Calculated properties

Formula & Space group & Case & Method & Remark & Result \\
\hline
an O vacancy near the interface of nitrided SiO2 on the polar faces of 4H-SiC & - & 1.5 Å into the amorphous SiO2 from interface 2, the C face, (000-1), of 4H-SiC against nitrided SiO2, at a site bonded to 2 Si & r²SCAN & one site in one model; the same calculation in HSE06 missed its lab check & thermodynamic charge-state transition energy (+2/0) measured from the valence band top of 4H-SiC 0.21 eV \\
gas-phase oxidative addition CoCp(CO) + H2 → CoH2Cp(CO) & - & - & r2SCAN-D4//ωB97X-D3(BJ) & the same calculation in ωB97M-V missed its lab check on transition metals' reaction enthalpies & ΔH_rxn at 298 K -67.9 kJ/mol \\
zinc blende gallium monoarsenide & - & interstitial H atom next to the As vacancy, charge 0, atom: Ga with 3 As at 2.40 to 2.41 Å, 2.9 Å from the defect & r²SCAN & the vacancy's electrons may be shared out unevenly & ground-state partial charge on gallium from Bader analysis 0.62 e; defect-induced change in the Bader charge on gallium -0.05 e \\
decomposition of chemisorbed or physisorbed TiNI3 to surface-bound TiNI2 and I on N/Ti-terminated TiN(100) & - & - & optB88-vdW//rev-vdW-DF2 & this method puts whole depositions too far uphill & ΔE_r (each adsorbed species calculated separately) 0.08 eV \\
monoclinic HfO2 & P21/c & C on O's site, on the O site with 3 Hf neighbours at a mean 2.08 Å, net spin 0 μB at charge +4 and 1 μB at charge +3, in a metastable form at charge +4 & HSE & it has rearranged away from the named sites; such values missed their lab check & lattice relaxation energy in charge state +4, starting from the relaxed structure of charge state +3 1.36 eV; electron–phonon coupling strength (Huang–Rhys factor) in charge state +4, from the geometry of charge state +3 37; effective phonon energy at charge +4, +4/+3 configuration coordinate 32 meV; lattice relaxation energy in charge state +3, starting from the relaxed structure of charge state +4 1.35 eV; electron–phonon coupling strength (Huang–Rhys factor) in charge state +3, from the geometry of charge state +4 37; effective phonon energy at charge +3, +4/+3 configuration coordinate 32 meV \\
InGaZnO4 (amorphous) & - & Ga atom (neighbours O at 1.88, 1.89, 1.95, 1.99 and 2.09 Å; nearest metal Zn at 3.08 Å; 2.48 Å from the defect) at interstitial H (charge +1; as a hydroxyl; nearest metals Ga at 2.4 Å, Ga at 2.5 Å, Zn at 2.7 Å, Ga at 3.0 Å and Ga at 3.1 Å) & LAK on r2SCAN geometries & such values missed their lab check; a learned potential made the glass & ⁷¹Ga quadrupolar coupling constant C_Q -17.9 MHz; EFG tensor asymmetry 0.57 \\
reaction H2* + F* → HF* + H* on Si-terminated C54-TiSi2(111) & - & - & rev-vdW-DF2 & not checked against measurements & ΔE_r (each adsorbed species calculated separately) 0.71 eV \\
hydrogenated amorphous silicon carbonitride (SiCN:H) with 39% H (modelled as Si36N22C28H54) & - & reaction Si-CH3 + HCl → Si-Cl + CH4 of one molecule with one Si-CH3 bond, mean over 3 typical bonds & r2SCAN on r2SCAN+rVV10 geometries & barely checked against measurements; the glass is a bond-switching model; probably about 0.2 eV too low, to judge by coupled cluster on molecules; many such bonds gave no path; at some sites a higher saddle may lie on the way & saddle-point energy (isolated molecule + pristine glass taken as zero) 1.46 eV; E_TS − E(lowest state of the molecule beside the bond) 1.67 eV \\
gas-phase dissociative ionization e⁻ + SiMeBr2 → SiBr2⁺ + CH3 + 2 e⁻ & - & - & ωB97M-V//ωB97X-D3(BJ) & not checked against measurements & thermodynamic energy threshold E_thr at 0 K 11.22 eV \\
amorphous SiC:H dielectric whose H atomic fraction is 42% (represented by Si40C44H60) & - & reaction Si-CH3 + H2O → Si-OH + CH4 of one molecule with one Si-CH3 bond, at one 1.88 Å bond picked as typical, with the attacked Si bonded to 1 H and 3 C, and the leaving C to 3 H and 1 Si at angles of 109°, 111° and 115° to the bond & PBE0-D3(BJ) on r2SCAN+rVV10 geometries & barely checked against measurements; the glass is a bond-switching model; probably about 0.2 eV too low, to judge by coupled cluster on molecules & saddle-point energy (isolated molecule + pristine glass taken as zero) 2.41 eV; E_TS − E(lowest state of the molecule beside the bond) 2.39 eV \\
amorphous In-Zn oxide (In:Zn = 1:3) & - & Zn atom (bonded to 4 O; 2.26 Å from the defect) at interstitial H (charge -1; as a hydroxyl; nearest metals Zn at 2.2 Å, Zn at 2.3 Å, In at 2.5 Å, In at 2.6 Å and In at 2.6 Å) & r²SCAN & such values missed their lab check; a learned potential made the glass; it may ionize in a larger cell; metals trap two of the electrons, and in HSE06 such forms are almost never as stable as charge +1; includes a lasting rearrangement of the glass & ⁶⁷Zn C_Q 9.3 MHz; EFG tensor asymmetry 0.79 \\
a Si dangling bond (backed by two Si and one O) near the interface of HfO2 on Si(001) & - & 0.6 Å into the Si from interface 2, the lower (001) face of Si against HfO2 & HISS & one site in one model; shallow levels aren't counted & q(E_F = E_VBM), Si 1 e; stable charge state at the Si CBM -1 e \\
amorphous In-Ga-Zn oxide (In:Ga:Zn = 1:1:2) & - & O atom (bonded to 1 In and 2 Zn at 1.92 to 2.02 Å), defect-free, quenched sample 5 & r²SCAN & such values missed their lab check; a learned potential made the glass & ¹⁷O quadrupolar coupling constant C_Q 4.00 MHz; EFG tensor asymmetry 0.47 \\
gas-phase reaction SnMe3(NH2) → SnMe3 + NH2 & - & - & a collision-limit estimate on r2SCAN-D4//PBE0-D3(BJ) & not checked against measurements & log10 of the upper-bound first-order rate constant (s⁻¹) in the high-pressure limit at 200 °C -15.5; log10 of the upper-bound first-order rate constant (s⁻¹) in the high-pressure limit at 300 °C -9.7; log10 of the upper-bound first-order rate constant (s⁻¹) in the high-pressure limit at 400 °C -5.7 \\
HfBr3 (hafnium(III) bromide) & P63/mcm & - & r2SCAN+rVV10//rev-vdW-DF2 & not checked against measurements; has imaginary modes; open d shells are described poorly without a U & enthalpy of formation (from solid Hf and Br₂ gas) -1.72 eV atom⁻¹ \\
reaction SiFI* → SiI* + F* on Si-terminated ZrSi2(021) (axes c < a < b) & - & - & rev-vdW-DF2 & - & d_TS(F-Si), breaking bond 2.18 Å; magnitude of the imaginary frequency at the transition state in the rigid-slab approximation 143 cm-1; Q_ads^TS (Bader, net) -0.69 e; ΔZPE‡ (forward) -0.03 eV \\
SiCl2I2 adspecies on the Si termination of TaSi2(10-12) & - & - & rev-vdW-DF2 & - & shortest interfacial I–Ta bond, adsorbate I to surface Ta 3.00 Å; intramolecular Cl–Si bond length of the adsorbed species 2.05 Å; longest Si-I bond length in the adsorbate 2.56 Å \\
octamethylcyclotetrasiloxane adsorbed on hydroxylated α-Al2O3(0001), with 15.3 bridging OH per nm² & - & coverage 0.73 per nm², intact & r2SCAN+rVV10 & - & adsorbate net charge from Bader analysis -0.01 e; vacuum-level change caused by the adsorbate -0.14 eV \\
aqueous cleavage of the Si-N bond of Si(NH2)2-NH in the ring Si(NH2)2NH(SiH2NH)2 (a cluster model of silicon nitride) by HF with H3O⁺ & - & 3 further explicit waters, etchant at 1 mol/L, its parts already together, associative path & LC-ωPBE-D3(BJ)/SMD//B3LYP-D4 & this method missed its lab check & Gibbs energy change ΔG for forming the prereaction complex from the separated reactants at 25 °C -34.7 kJ/mol; ΔG of TS1 for Si-F bond formation at 25 °C with respect to the separate reactants -19.8 kJ/mol; G(first intermediate, adduct) − G(separated reactants) at 25 °C -88.0 kJ/mol; relative free energy of TS2 at 25 °C (Si-O bond formation, separated reactants taken as zero) -67.2 kJ/mol; ΔG(separated reactants → adduct Int2) at 25 °C -89.5 kJ/mol; ΔG‡ of TS3 (step with 2 H transfers) with respect to the separated reactants at 25 °C -68.3 kJ/mol \\
the reaction MoO2(CH3)Br* + H* → MoO2Br* + CH4* on Mo(111) & - & - & harmonic transition-state theory on rev-vdW-DF2 & this method missed its lab check on barriers & log10 of the forward reaction rate per site in s⁻¹ at unit coverages and 200 °C 3.9; log10 of the forward reaction rate per site in s⁻¹ at unit coverages and 300 °C 5.7; log10 of the forward reaction rate per site in s⁻¹ at unit coverages and 400 °C 6.9; base-10 logarithm of the per-site reverse rate constant in s⁻¹ at 300 °C and unit coverages 4.8 \\
lanthanum-doped AlN, hexagonal BN-like polymorph with planarity enforced, 16.7% cation-site doping & - & clamped to the wurtzite phase's (0001) plane at -1% biaxial strain, one quasi-random Al40La8N48 cell & DFT-LDA & not checked against measurements & a-axis lattice parameter 3.192 Å; c 5.228 Å \\
wurtzite GaN & P63mc & interstitial F & r2SCAN with HSE06 band edges + a polaron self-interaction correction & a lower state may be missing; a charge may not be stable; such peaks were too low in GaN & free-to-bound emission peak (radiative electron capture, initial q = 0) 0.86 eV \\
4H-carborundum & - & Ga substituting for C, 4H polytype, hexagonal (h) C site, charge +2, 3 unpaired electrons & HSE06 (partly with r2SCAN force constants) + T-matrix & not checked against measurements; the defect's scattering is probably a little low; a weak resonance can come from the cell's size; leaves out scattering by the defect's spin or reorientation; from a small supercell, whose images affect the defect strongly & ν_res for phonon scattering 4.1 THz \\
amorphous InGaZnO_x (In/Ga/Zn molar ratio 3/1/2) & - & O atom (of a hydroxyl; neighbours In at 2.13 Å (which has 5 O), In at 2.16 Å (6 O); H at 0.973 Å; 0.97 Å from the defect) at interstitial H (charge +1; as a hydroxyl; nearest metals In at 2.6 Å, In at 2.7 Å, Ga at 2.9 Å, In at 3.0 Å and Ga at 3.1 Å) & r2SCAN with half a core hole & such values missed their lab check; a learned potential made the glass & O K-edge absorption onset shift relative to the same atom without the defect 2.29 eV; shift in the center of gravity of the O K-edge absorption relative to the same atom without the defect 1.24 eV \\